Task: estimate the HSE06 on r²SCAN geometries result for an O atom (neighbours Ga at 1.89 Å (which has 3 O), In at 2.15 Å (6 O), Zn at 2.16 Å (5 O), In at 2.30 Å (6 O); 3.28 Å from the defect) at an O vacancy (charge +1; the missing O was bonded to 1 Ga and 2 Zn; nearest metals Ga at 1.8 Å, Zn at 2.1 Å, Zn at 2.1 Å, Zn at 3.2 Å and Zn at 3.5 Å) in amorphous InGaZnO4 generated with a cooling rate of 3 K/ps (remark: a learned potential made the glass; this form is never the stable one in HSE06).
Answer: net s spin on the atom (in its PAW sphere) 0.004 electrons and net p spin on the atom (in its PAW sphere) 0.046 electrons